Calculated properties

With r²SCAN, we obtain for Mg4Hg3In (space group Pmmm) a density of 8.06 g/cm³, an energy above competing phases of 14 meV/atom, a cohesive energy of 1.52 eV/atom and a states at Fermi level of 0.32 per eV per atom.
Calculations on a fluorine interstitial (Fᵢ) in ordered AlAs₀.₅P₀.₅ (space group #115) with the study of a defect (r²SCAN, against HSE06's band edges) yield a defect's formation energy in mid-gap, under the growth that favours it of 1.89 eV and an interstitial's formation energy in mid-gap, from its element of -2.85 eV.
With r²SCAN, we obtain for the (131) surface plane of Ni₃Zr₂ (space group #43) (without spin polarization) a surface energy of 2.0 J/m².
With r²SCAN+rVV10, we obtain for Li5Hg2Sn (space group I4/mmm) a shear modulus of 24 GPa and a Young's modulus of 58 GPa.
With r²SCANh, we obtain for Sr7GeNb16O32 (space group Cm) a theoretical band gap of 0.7 eV.
Calculations on SnAu₃Pd₄ (space group #139) with r²SCAN yield a volume of 16 Å³ per atom.
Calculations on Ti₃La₄O₁₂ (space group #148) with G0W0 from r²SCAN (with r²SCAN's spin-orbit coupling added) yield a theoretical excess of the least direct gap over the band gap by G0W0 with spin-orbit coupling of 0.00 eV.
Calculations on MoInS₂ (space group #187) with r²SCAN yield a density of 5.57 g/cm³, a cohesive energy of 4.16 eV/atom and a states at Fermi level of 0.503 per eV per atom.